Calculated properties

the reaction Ir(C2H4)2(Cp)* → Ir(C2H4)2* + (Cp)* on Ir(211) precovered with 5.5 H per nm² (1.82 nm² cell) was studied in RPBE//rev-vdW-DF2 (remark: an adsorbate's ring lies on the surface, and has nearly left its metal; the barrier may be far too high, as the path may not begin at the reactant's lowest pose), where its activation barrier from the adsorbed reactant equals 1.58 eV.